Ca6HNSn2 [Fm-3m, cubic], temperature: 600, doping: 19 / r²SCAN / Fermi surface complexity factor at an electron concentration of 10¹⁹ cm⁻³ and 600 K 2.2 / thermoelectric power factor (PF) anisotropy ratio, best/worst axis, with electron doping optimized for the best axis (T = 600 K) 1.0 / p-type complexity factor N_v*K* at 600 K and p = 10¹⁹ cm⁻³ 3.7 / best-to-worst-axis S²σ ratio at 600 K, at the hole concentration that maximizes the best-axis S²σ 1.0